Computed values

With r²SCAN, we obtain for a phosphorus atom occupying an aluminum lattice site in corundum (Al₂O₃) (in the q = 0 charge state) (remark: such values missed their lab check, which had only other elements) an initial-state shift in Al 2p core-electron binding energy (ΔCEBE) from its perfect-crystal value, for a single atom 2.8 Å from the defect center of -0.37 eV, an average change in aluminum 2p binding energy from its perfect-crystal value for 3 atoms 2.9 Å from the defect center (initial-state approximation) of 0.05 eV, an average change in aluminum 2p binding energy from its perfect-crystal value for 2 atoms 3.2 Å from the defect center (initial-state approximation) of 0.17 eV and an average change in aluminum 2p binding energy from its perfect-crystal value for 2 atoms 3.7 Å from the defect center (initial-state approximation) of -0.38 eV.
With r2SCAN ΔSCF, we obtain for an aluminum atom occupying a gallium lattice site in ZnGaInO₄ [No. 10] (Ga and Zn ordered in rows, charge 0, atom: Zn with 5 O at 1.97 to 2.38 Å, 3.2 Å from the defect) (remark: such values missed their lab check, which had only other elements) a binding-energy shift of the Zn 2p photoemission peak from its position in the defect-free material of 0.05 eV, an initial-state Zn 2p binding-energy shift with respect to the pristine crystal of 0.05 eV and a final-state term of the Zn 2p CLS (referenced to the defect-free bulk) of 0.00 eV.
With PBEsol, we obtain for chromium-doped wurtzite AlN (4.17% of cation sites) (zero stress, one Al₄₆Cr₂N₄₈ special quasirandom structure (SQS)) (remark: not checked against measurements) a unit-cell parameter a of 3.122 Å and a lattice constant c of 4.975 Å.
Calculations on N on O's site in amorphous In-Ga-Zn oxide (In:Ga:Zn = 1:1:2) (at an O site originally bonded to Ga at 1.92 Å, Zn at 1.94 Å, Zn at 2.03 Å, In at 2.20 Å) with HSE06 (relaxed in HSE06) (remark: a learned potential made the glass; not checked against measurements, and a related check on crystals missed; the RPA puts such levels lower in energy; one site in one model) yield a (-/+) level's depth below the conduction band minimum of 1.03 eV.
Calculations on lanthanum-doped wurtzite GaN (8.33% of cation sites) ((0001) growth plane, -2% biaxial strain, disorder represented by a single quasi-random Ga₄₄La₄N₄₈ supercell) with r2SCAN+rVV10 (remark: not checked against measurements) yield a static k value perpendicular to the c-axis at fixed strain of 10.68 and a κ33 (static, fixed strain) of 12.19.
Calculations on a Si atom (bonded to 1 H at 1.48 Å and 3 Si at 2.33 to 2.41 Å; 0.6 Å into the Si from the Si/SiO2 interface at the channel's upper face) in a stack of Si(001)-supported HfO₂/SiO₂ containing La dopants with PBEsol ΔSCF on HSE06 geometries (remark: atoms' shifts narrowly missed their lab check; one small model of the interface; the frozen core made Si's shifts 12% too large in test molecules) yield a core-level shift (CLS) of Si 2p from its mean binding energy at interior sites of the silicon layer of -0.02 eV, an initial-state shift ΔEB of the Si 2p level relative to its mean in the interior of the silicon of -0.24 eV and a Si 2p binding-energy shift due to final-state effects (reference: average line inside the silicon) of 0.22 eV.
Calculations on a free-standing 1.12 nm thick (100) film of PtSi [No. 62] (16 atomic planes, both surfaces ending in Si 0.96 Å above the adjacent Pt plane as cut) with PBEsol on rescaled r2SCAN geometries (remark: this method missed its lab check on elements' work functions) yield a Φ of 4.99 eV.
With r2SCAN+rVV10, we obtain for the band of the rock of NH2 bonded to Si (mixed with the rock of CH3 bonded to Si; one mode per cell) at the reacting site after the step N-H* + SiMe3Cl → N-SiMe3* + HCl on (0001)-oriented β-Si₃N₄ with 6.0 NH₂ and 6.0 NH surface species per nm² (simulation cell of 1.5 nm²) (remark: such values missed their lab check in r2SCAN+rVV10; the product may have lower forms) a harm. freq. of 844 1/cm.
Calculations on the 180° domain wall on (010) in polar orthorhombic (Pca21) HfO2 (with the tetragonal pattern kept and the polar layers shifted by half a cell, strained across the polar axis by +3% along a and 0% along b) with r2SCAN+rVV10 yield an average length of the bonds formed by Hf within a ferroelectric domain of 2.160 Å, a lav(Hf), domain wall of 2.140 Å and a mean Hf bond length at the transition state for domain-wall motion of 2.203 Å.
Calculations on the reaction Cl* + H* → HCl(g) (recombinative desorption) at neighbouring atoms of two dimers in one row (Si-Cl and Si-H) on otherwise hydrogen-terminated Ge(001) 2x1 surface whose outermost substrate layer is Si (surface supercell of 2.56 nm²) with r2SCAN+rVV10 (remark: not checked against measurements; a state with two lone dangling bonds may have a lower, spin-polarized form) yield a net reaction energy to the desorbed, separated products of 3.14 eV, a reaction energy to the adsorbed products, before desorption of 2.96 eV and a product desorption energy of 0.18 eV.
With r²SCAN, we obtain for an aluminum interstitial in hafnon (HfSiO₄) (remark: the guest may have taken a host atom's site; may be far off, from a poor partition) a Q_Bader(Al), q = -1 of 2.57 e and a Q_Bader(Al), q = -3 of 2.40 e.
Calculations on gaseous W(OH)4 (name: tetrahydroxotungsten) with binary-encounter-Bethe (BEB) theory on Hartree-Fock orbitals with an ωB97M-V threshold (remark: not checked against measurements; Hartree-Fock's electronic state may differ from DFT's) yield a total electron ionization cross section at 8 eV of 0.131 Å², a total electron ionization cross section at 10 eV of 0.587 Å², a total electron ionization cross section at 12 eV of 0.990 Å², a total electron ionization cross section at 15 eV of 1.74 Å², a total electron ionization cross section at 20 eV of 3.90 Å² and a total electron ionization cross section at 30 eV of 7.46 Å².
With PBE0-D3(BJ)/SMD//B3LYP-D4 with 12 explicit outer waters, we obtain for the aqueous equilibrium [MoO2(OH)2(H2O)] + C6H5NO2 ⇌ [MoO2(C6H4NO2)(OH)(H2O)] + H2O (ligand, in any protonation state: picolinate) (remark: not checked against measurements, and ωB97M-V/SMD's mean absolute error on binding constants is 1.8 log units; a structure keeps a stray imaginary mode) a log K value for the reaction at 25 °C of 5.5.
With rev-vdW-DF2, we obtain for the bimolecular surface reaction of Zn(C₂H₅) and MoO₂I₂ adsorbates to Zn(C₂H₅)I and MoO₂I adsorbates on the (110) face of molybdenum (remark: this method missed its lab check; close to its periodic image, so may depend on the cell's size; no saddle, and the path may rise further; a reactant or product has no intact minimum) an energy of the highest point on the proposed path relative to the reactants adsorbed separately of 0.64 eV.
With RPBE//rev-vdW-DF2, we obtain for the reaction IrO(Cp)* → Ir(Cp)* + O* on Ir(211) a reaction barrier measured from the adsorbed reactant of 0.40 eV.
Calculations on Sn(NMe2)4 adsorbed on 4H-SiC(0001), with one H on each top Si atom (coverage 1.02 per nm², intact) with r2SCAN+rVV10 yield a minimum nonbonded C(ads)···H(surf) distance of 2.69 Å and a largest Sn-N bond length change upon adsorption of 0.011 Å.
With LDA, we obtain for rutile TiO2 with 1 Sn for Ti in 8 formula units ((110) film at 0% biaxial strain, space group C2/m) (remark: not checked against measurements) a deformation energy vs. the unstressed lattice of 0.0 meV per formula unit and a mean biaxial stress (negative if compressive) of 0.0 GPa.
Calculations on a regular O atom near the interface of amorphous Al₂O₃ on cubic bixbyite (Ia3̄) In₂O₃(001) (5.2 Å into the amorphous Al2O3 from interface 1, total charge +1, reaction: among the atoms of O-H, a step that breaks Al-O, Al-O and O-H and forms In-O, Al-O, Al-O, Al-O and O-H) with r²SCAN (remark: one path at one site in one model; a more direct path may be much lower; only H's modes are counted; not checked against measurements) yield a ZPE(TS) − ZPE(initial state), H isotope of -0.146 eV, a zero-point energy of the transition state minus that of the reactant state, with deuterium of -0.103 eV, a zero-point energy correction to the reverse barrier for hydrogen of -0.127 eV, a zero-point energy correction to the reverse barrier for deuterium of -0.090 eV, a ZPE correction to ΔE_rxn with ordinary hydrogen (protium) of -0.018 eV and a ZPE(final state) − ZPE(initial state), D isotope of -0.013 eV.
With transition-state theory on RPBE//r2SCAN+rVV10, we obtain for the reaction PH3(g) → PH2* + H* (dissociative adsorption) at the two atoms of one dimer (bare Si and bare Si) on clean Si(001)-2×1, strained by +1.5% in its plane (2.44 nm² cell) (remark: r2SCAN+rVV10 missed its lab check on barriers) a lg(r/s⁻¹) per free surface site, gas → TS, 1 Torr, 800 °C of 2.7, a lg(r/s⁻¹) per free surface site, gas → TS, 1 Torr, 1000 °C of 2.7, a log10(k/s⁻¹) from the adsorbed state at 400 °C of 8.5, a log10(k/s⁻¹) from the adsorbed state at 600 °C of 9.4, a log10(k/s⁻¹) from the adsorbed state at 800 °C of 10.0 and a log10(k/s⁻¹) from the adsorbed state at 1000 °C of 10.4.
With unimolecular rate theory on PBE0-D3(BJ), we obtain for gaseous SiH2(CH3)2 (at 10 Pa with 100 Pa N₂ as the bath gas) (remark: the same calculation in ωB97M-V missed its lab check on main-group rates; faster routes may be missing) a log10(total rate constant/s⁻¹) for single-step unimolecular thermal decomposition at 100 °C of -23.5, a log10(total rate constant/s⁻¹) for single-step unimolecular thermal decomposition at 200 °C of -15.7, a log10(total rate constant/s⁻¹) for single-step unimolecular thermal decomposition at 300 °C of -10.6, a log10(total rate constant/s⁻¹) for single-step unimolecular thermal decomposition at 400 °C of -7.0 and an onset temperature of one-step unimolecular decomposition, criterion k_tot = 0.01 s⁻¹ of 610 °C.
Calculations on hydroxylated monoclinic ZrO2(001), with 7.5 bridging OH per nm² with r2SCAN ΔSCF on r2SCAN+rVV10 geometries (remark: its lab check passed, but had no case like this) yield a binding energy Eb of the 1s level of interior oxygen approximately 5 Å deep (with respect to the vacuum level, aligned to one measured peak) of 535.02 eV.
Calculations on the product complex for the gas-phase silylation reaction WOF₄ + Si₂H₆ → WO(SiH₃)F₃ + SiH₃F (spin-zero state) with ωB97X-D3(BJ) yield a distance between the W and F atoms whose bond is broken in the reaction of 2.51 Å, a MBO of the W–F bond that breaks in the reaction of 0.12, an interatomic distance for the Si–Si bond that undergoes cleavage of 4.81 Å, a MBO(Si–Si), bond broken by the reaction of 0.00, a W-Si internuclear distance for the bond formed in going from reactants to products of 2.58 Å and a W-Si MBO (bond formed on reaction) of 0.93.
Calculations on O solute atom at the [11̄0]-axis Σ11 symmetric tilt CSL boundary on the (113) plane of fcc Cu (lowest-energy interstitial site, one solute atom per 0.85 nm²) with r²SCAN (remark: this method missed its lab check) yield a ΔE_seg from a bulk Cu interstitial site (negative = attractive) of -0.69 eV.
Calculations on an S atom (bonded to H and C, and to 2 Ru of the surface) of intact adsorbed EtSH on clean (110)-oriented RuAl surface (surface coverage 1.00 nm⁻²) with r2SCAN on r2SCAN+rVV10 geometries (remark: at best metastable, as a reacted form is lower) yield a Bader atomic charge q(S) in the electronic ground state of -0.06 e, a final-state partial charge on S from Bader analysis, including the charge of the core hole of -0.30 e and an adsorbate Bader electron gain in the core-hole state (overstates charge transfer) of 0.82.
Calculations on RhSn [P213] (r2SCAN structure) with PBEsol yield an average Fermi velocity of 3.23 ×10⁵ m/s.
With r2SCAN+rVV10 on rev-vdW-DF2 geometries, we obtain for an ordered monolayer of the phosphonic acid C12H27O3P (R-PO(OH)2 → RPO3H* + ½ H2, R = dodecyl) on bare Rh(111) (3.22 molecules per nm², 1 per cell) (remark: this kind of calculation missed its lab check; such changes were mostly too negative) a coating-induced work function change of -1.34 eV.
Calculations on the reaction AlH(N(CH3)3)* → Al(N(CH3)3)* + H* on Al-terminated Al3Ta(110) with optB88-vdW//rev-vdW-DF2 (remark: this method puts whole depositions too far uphill) yield a reaction energy for separately adsorbed reactants and products of 0.46 eV.
With r²SCAN, we obtain for an In atom (bonded to 5 O; 3.33 Å from the defect) at interstitial H (charge -1; as H on metal; nearest metals In at 1.8 Å, In at 1.9 Å, In at 3.2 Å, In at 3.3 Å and In at 3.4 Å) in amorphous In2O3 (remark: such values missed their lab check, which had only other elements; a learned potential made the glass; usually not the lowest form at this charge; includes a lasting rearrangement of the glass; the sign means little, as η is near 1) a ¹¹⁵In quadrupolar coupling constant C_Q of 90 MHz and an asymmetry parameter η of the electric field gradient tensor of 0.95.
Calculations on an In atom (bonded to 5 O at 2.06 to 2.26 Å) in a-InGaO (In:Ga = 2:1) (quenched sample no. 2, free of defects) with HSE06 on r2SCAN geometries (remark: such values missed their lab check, which had only other elements; a learned potential made the glass; the sign means little, as η is near 1) yield a ¹¹⁵In quadrupolar coupling constant C_Q of 305 MHz.
With r2SCAN+rVV10//rev-vdW-DF2, we obtain for the reaction CHCHC* → CHCC* + H* on Sc/Si-terminated ScSi(010) (axes c < a < b) (remark: not checked against measurements; the program warned about an electronic state) a reaction energy for separately adsorbed reactants and products of 0.43 eV.
With rev-vdW-DF2//r2SCAN+rVV10, we obtain for an inhibitor layer of (dimethylamino)dimethyl(3,3,3-trifluoropropyl)silane (bound by SiMe2(C2H4CF3)(NMe2) + H* → SiC5H10F3* + C2H7N) on amorphous SiO₂ with 4.1×10¹⁴ OH/cm² (supercell area of 1.45 nm²) (remark: r2SCAN+rVV10 missed its lab check on layers' densities and losses; one patch of a glass that a learned potential made; the slab has a lower form) a mean reaction energy of the molecules added between 0 and 0.7 per nm² of -1.13 eV, a mean reaction energy of the molecules added between 0.7 and 1.4 per nm² of -0.99 eV, a mean reaction energy of the molecules added between 1.4 and 2.1 per nm² of -0.96 eV and a mean reaction energy of the molecules added between 2.1 and 2.8 per nm² of -0.49 eV.
Calculations on the aqueous cleavage of the Si-Si bond of SiH(OH)-SiH2 in the ring SiH(OH)(SiH2)4 (a cluster model of amorphous silicon) by water (3 further explicit waters, in pure water, direct path with no adduct) with ωB97M-V/C-PCM//B3LYP-D4 (remark: this method missed its lab check; the change with temperature is unreliable) yield a log10 of the pseudo-first-order Eyring rate constant per bond in s⁻¹ at 80 °C in pure water of -2.6 and a log10 of the pseudo-first-order Eyring rate constant per bond in s⁻¹ at 160 °C in pure water of -1.4.